Calculated properties

compound; case; method; remark; result
α-cristobalite SiO2(101) with 4.9 Si-H per nm²; etch step (*O)3SiH + H2O(g) → (*O)3Si(OH) + H2(g) (H2O replacing H), periodic slab with a lateral area of 1.63 nm²; transition-state theory on HSE06-D3(BJ)//r2SCAN+rVV10; r2SCAN+rVV10 missed its lab check on barriers; "log10 of the reaction rate per free site in s⁻¹ from the gas phase at 1 Torr and 25 °C -21.4; log10 of the reaction rate per free site in s⁻¹ from the gas phase at 1 Torr and 250 °C -11.3; log10 of the reaction rate per free site in s⁻¹ from the gas phase at 1 Torr and 600 °C -5.8; log10 of the rate constant in s⁻¹ for passage from the adsorbed state through the TS at 25 °C -14.7; log10 of the rate constant in s⁻¹ for passage from the adsorbed state through the TS at 250 °C -3.7"
Si(110), with one H on each top Si atom; etch step (*Si)(*SiH)2SiH + MeOH(g) → (*Si)(*SiH)2Si(OCH3) + H2(g) (MeOH replacing H), 1.25 nm² cell; transition-state theory on HSE06-D3(BJ)//r2SCAN+rVV10 with a ωB97M-V cluster correction; r2SCAN+rVV10 missed its lab check on barriers; "log10 of the reaction rate per free site in s⁻¹ from the gas phase at 1 Torr and 25 °C -22.0; log10 of the reaction rate per free site in s⁻¹ from the gas phase at 1 Torr and 250 °C -11.7; log10 of the reaction rate per free site in s⁻¹ from the gas phase at 1 Torr and 600 °C -6.1; log10 of the rate constant in s⁻¹ for passage from the adsorbed state through the TS at 25 °C -15.1; log10 of the rate constant in s⁻¹ for passage from the adsorbed state through the TS at 250 °C -3.8"
Si0.5Ge0.5 (001) 2x1, clean, fully strained to Si, in-plane strain −2.0%; reaction SiH3CH3(g) → SiH2CH3* + H* (dissociative adsorption) at the two atoms of one dimer (bare Si and bare Si), 2.36 nm² slab cell; transition-state theory on HSE06-D3(BJ)//r2SCAN+rVV10; "r2SCAN+rVV10 missed its lab check on barriers; one random arrangement of the alloy"; "log10 of the reaction rate per free site in s⁻¹ from the gas at 1 Torr and 400 °C 3.3; log10 of the reaction rate per free site in s⁻¹ from the gas at 1 Torr and 600 °C 3.0; log10 of the reaction rate per free site in s⁻¹ from the gas at 1 Torr and 800 °C 2.9; log10 of the reaction rate per free site in s⁻¹ from the gas at 1 Torr and 1000 °C 2.8; common logarithm of the rate constant in s⁻¹ for the adsorbed reactant to cross the barrier at 400 °C 9.5; common logarithm of the rate constant in s⁻¹ for the adsorbed reactant to cross the barrier at 600 °C 10.1"
β-Si3N4(0001) with 6.0 NH2 and 6.0 NH per nm²; "reaction N-Ti(NMe2)3* + NH3 → N-Ti(NH2)(NMe2)2* + HNMe2 (co-reactant's ligand exchange; following N-H* + Ti(NMe2)4 → N-Ti(NMe2)3* + HNMe2; the grafted Ti is bonded to one NH of the surface), 1.50 nm² cell"; transition-state theory on r2SCAN+rVV10; this method missed its lab check on barriers; "log10 of the reaction rate per free site in s⁻¹ from the gas at 1 Torr and 100 °C -2.5; log10 of the reaction rate per free site in s⁻¹ from the gas at 1 Torr and 200 °C -1.5; log10 of the reaction rate per free site in s⁻¹ from the gas at 1 Torr and 300 °C -0.8; log10 of the reaction rate per free site in s⁻¹ from the gas at 1 Torr and 400 °C -0.3; common logarithm of the rate constant in s⁻¹ for the adsorbed reactant to cross the barrier at 100 °C 3.7; common logarithm of the rate constant in s⁻¹ for the adsorbed reactant to cross the barrier at 200 °C 5.7"